DFT results

We ran optB88-vdW//rev-vdW-DF2 on the decomposition of surface-bound BH2OH to surface-bound BHOH and hydrogen adatom on Mo(111) (remark: the same calculation in rev-vdW-DF2 missed its lab check) and found that its activation barrier from the adsorbed reactant is 0.15 eV and its energy of the transition state relative to the gas-phase reactant is -1.60 eV.
When the reaction NH2* → NH* + H* on Mo/N-terminated β-Mo2N(001) is calculated with r2SCAN+rVV10//rev-vdW-DF2 (remark: the same calculation in rev-vdW-DF2 missed its lab check), the activation barrier from the adsorbed reactant is 1.23 eV.
We ran RPBE//rev-vdW-DF2 on the reaction Al(CH2CHCH2)I2* → AlI2* + CH2CHCH2* on Al/Rh-terminated RhAl(110) and found that its activation barrier from the adsorbed reactant is 0.87 eV and its energy of the transition state relative to the gas-phase reactant is -0.92 eV.
We ran r2SCAN+rVV10//rev-vdW-DF2 on N(CH3)2 transfer from adsorbed CpAl(N(CH3)2)2 to the Al/Co-terminated CoAl(110) surface to leave adsorbed CpAl(N(CH3)2) (remark: the same calculation in rev-vdW-DF2 missed its lab check; the program warned about an electronic state; the slab's lower magnetic state isn't used) and found that its activation barrier from the adsorbed reactant is 0.72 eV.